A Co substitutional on C in 3C-silicon carbide in F-43m, cubic was studied in DD-RSH-CAM, where its nearest-neighbour Co–C distance, charge state +3 equals 2.05 angstrom, its off-centre displacement of the Co atom at charge +3 equals 1.45 angstrom, its nearest-neighbour Co–C distance, charge state +2 equals 2.10 angstrom, its off-centre displacement of the Co atom at charge +2 equals 1.34 angstrom, its nearest-neighbour Co–Si distance, charge state +1 equals 2.10 angstrom and its off-centre displacement of the Co atom at charge +1 equals 1.19 angstrom.